DFT results

scheelite LuNbO4 [I41/a] | r2SCAN+D3(BJ) | hole mass (harmonic mean over directions): 2.026 m_e
C₁₆H₃₀Si₂ [P-1, No. 2], external pressure of 1.5 GPa | DFT (LDA) | hole mass (harmonic mean over directions): 2.796 m_e
AlIn₂P₂As [Cm, No. 8] | optB88-vdW | hole mass (harmonic mean over directions): 0.131 m_e
C6H8O4 [P1], at 4 GPa | r2SCAN+D3(BJ) (remark: doubtful) | hole mass (harmonic mean over directions): 4.289 m_e
SbAs₃Se₆ [P2₁/m, No. 11] | rev-vdW-DF2 | hole mass (harmonic mean over directions): 0.512 m_e
sodium mercury sulfide (NaHgS) [C2/m, No. 12] | DFT (r2SCAN) | hole mass (harmonic mean over directions): 0.844 m_e | shear modulus (Hill average): 7.83 GPa | Young's modulus (Hill average): 20.46 GPa | Poisson's ratio (Hill average): 0.307 | longitudinal speed of sound in a polycrystal: 2.279 km/s
Ba₂GeTe₃ [P-3m1, No. 164] | mBEEF (remark: doubtful) | hole mass (harmonic mean over directions): 1.637 m_e
C4H4N8 [P21/c], at 6 GPa | r2SCAN+D3(BJ) (remark: doubtful) | hole mass (harmonic mean over directions): 2.076 m_e